Simulation summary

Calculations on tetragonal Sb4Sc5Se [I4/m, No. 87] with r²SCAN, with independent particles yield a thin-film extinction coefficient (k) at λ = 365 nm of 2.21 and a film n at 365 nm of 2.73.
Calculations on rhombohedral In2Sc2SeTe3 [R3m, No. 160] with r²SCAN, with independent particles yield a thin-film extinction coefficient (k) at λ = 365 nm of 2.36 and a film n at 365 nm of 3.54.